Simulation summary

At the DFT-HSE06 level, interstitial Pd in rhombohedral LaAlO3 [R-3c] (remark: a lower state may be missing; this method missed its lab check on levels) shows a luminescence band width at room temperature for capture of an electron by the defect with charge +2 of 0.84 eV.
According to DFT-HSE06, the point defect Ta_i in ordered Ga0.75Al0.25P [P-43m] (chemically ordered alloy) (remark: a lower state may be missing; this method missed its lab check on levels) has a luminescence band width at room temperature for capture of an electron by the defect with charge +2 of 0.22 eV.
According to DFT-HSE06, the point defect Ag_Al in YAG (YAG) (substitutional site 16a, coordination number 6 with O ligands, mean bond length at the site 1.92 Å) has a spectral width of the emission at room temperature (h⁺ capture, initial q = -2) of 0.72 eV.
According to DFT-HSE06, the point defect Si_Se in ordered Mg0.125Zn0.875Se [F-43m] (ordered alloy, 16e site, 4 Zn neighbours at a mean 2.47 Å) has a luminescence band width at room temperature for capture of an electron by the defect with charge 0 of 0.37 eV.
At the DFT-HSE06 level, the point defect Cr_i in orthorhombic antimony selenide (remark: a lower state may be missing; this method missed its lab check on levels) shows a luminescence band width at room temperature for capture of an electron by the defect with charge +3 of 0.34 eV.
At the DD-RSH-CAM level, the point defect W_Mg in ordered Mg0.5Zn0.5Se [P-4m2] (chemically ordered alloy) shows a luminescence band width at room temperature for capture of an electron by the defect with charge +2 of 0.38 eV.
At the DD-RSH-CAM level, the point defect Ag_Al in ordered Ga0.25Al0.75P [P-43m] (chemically ordered alloy) shows a luminescence band width at room temperature for capture of an electron by the defect with charge -1 of 0.25 eV.
According to DD-RSH-CAM, the point defect Se_O in magnesium aluminate spinel (remark: a charge may not be stable) has a luminescence band width at room temperature for capture of an electron by the defect with charge +1 of 0.78 eV.
According to DD-RSH-CAM, the point defect Mo_In in ordered In0.5Al0.5P [P-4m2] has a luminescence band width at room temperature for capture of an electron by the defect with charge +1 of 0.29 eV.
At the DFT-HSE06 level, the point defect Se_O in trigonal yttrium oxyfluoride (remark: a charge may not be stable; the carriers may be the host's own) shows a spectral width of the emission at room temperature (h⁺ capture, initial q = -1) of 0.67 eV.
At the DD-RSH-CAM level, Ag on Zn's site in Zn4SeS3 [P-43m] (an ordered alloy) (remark: a charge may not be stable; a lower state may be missing; this method missed its lab check on levels) shows a luminescence band width at room temperature for capture of an electron by the defect with charge 0 of 0.30 eV.